ScBiO4 (Cmmm) by r2SCAN meta-GGA -> ΔHf -2.17 eV per atom
PuSb (P4/mmm) by OFR2 -> ΔHf -0.76 eV per atom [lab value: PuSb (Fm-3m): formation enthalpy -150 kJ/mol (298 K)]